Computed values

HISS predicts that a Pb-for-Hf substitution in baddeleyite-type HfO$_{2}$ (spin magnetic moments of 1 and 0 μB in charge states +1 and 0, respectively) (remark: the host also self-traps holes; from an extrapolated curve; such barriers missed their lab check, and real ones can be far lower) has a classical thermal barrier for hole capture from the 1D configuration-coordinate model, starting charge state 0 of 0.08 eV and a Marcus-theory energy barrier to hole capture, initial charge 0 of 0.08 eV.